DFT results

V2TeO7 in P212121 by DFT-r2SCAN => bulk modulus 14 GPa